Calculated properties

Sc3Ru2Au(001) surface (P4/mmm) / r2SCAN meta-GGA / specific surface energy 1.4 J/m2
Ca2TaMoO6 (P21/c), (100) surface / r2SCAN+U / specific surface energy 1.6 J/m2
Mn3Fe3(PO4)4(12-1) surface (P21) / r2SCAN meta-GGA (remark: perhaps lowered by a distortion) / specific surface energy 0.7 J/m2
Ti4NbN4(001) surface (I4/m) / r2SCAN meta-GGA / specific surface energy 1.6 J/m2
Nb5InC2(010) surface (Immm) / r2SCAN meta-GGA / specific surface energy 2.1 J/m2
Ti2V3C4(201) surface (C2/m) / r2SCAN meta-GGA / specific surface energy 2.4 J/m2
Ga8SbP7 (F-43m), (100) surface / r2SCAN meta-GGA / specific surface energy 1.0 J/m2
AgInSiSe4(101) surface (I-4) / r2SCAN+rVV10 / specific surface energy 0.5 J/m2